Simulation summary

cubic Cs2AgScCl6 [Fm-3m, no. 225] / r2SCAN+rVV10 with independent particles and HSE06's gap, at 589 nm / optical birefringence at λ = 589 nm (provided ħω is below the direct bandgap): 0.000 / sub-direct-gap refractive index n(589 nm): 1.83